| Compound | Case | Functional | Shortest C–Si bond length between adsorbate and surface [angstrom] | Maximum C-C bond length within the adsorbate [angstrom] | Maximum Ni–C bond distance in the adsorbate [angstrom] |
|---|---|---|---|---|---|
| Ni(EtCp)2 adsorbed on Ni/Si-terminated NiSi(111) precovered with 2.6 N(CH3)2 per nm² | 1.54 nm² cell | rev-vdW-DF2 | 1.96 | 1.55 | 2.17 |